Computed values

compound	space group	system	functional	result
orthorhombic ordered CdTe<sub>0.75</sub>S<sub>0.25</sub>	Pmm2	-	HSE06+SOC	S (undoped, τ ∝ 1/DOS, 600 K) -962 μV/K; S (undoped, τ ∝ 1/DOS, 900 K) -649 μV/K
SrAlB3O7	Cmme	-	r2SCAN	energy above the convex hull 0.0 meV/atom; cohesive energy 6.62 eV per atom; volumetric mass density 4.07 g/cm³
monoclinic Mg(NO<sub>3</sub>)<sub>2</sub>·2H<sub>2</sub>O	P2<sub>1</sub>/c	-	r2SCAN+rVV10	mean atomic volume 9 Å³/atom
scheelite thorium germanate	-	CB electrons	HSE06+SOC	maximum power factor per unit relaxation time (PF/τ) at 300 K 14 ×10¹⁰ W/(m K² s); maximum power factor per unit relaxation time (PF/τ) at 600 K 33 ×10¹⁰ W/(m K² s); maximum power factor per unit relaxation time (PF/τ) at 900 K 45 ×10¹⁰ W/(m K² s)